First-principles data

1. Te diffusion in the fcc Ag matrix, away from grain boundaries: RPBE (remark: the same calculation in r2SCAN missed its lab check) vacancy-mediated migration barrier of substitutional Te on Ag sites, as an Te–vacancy pair 0.57 eV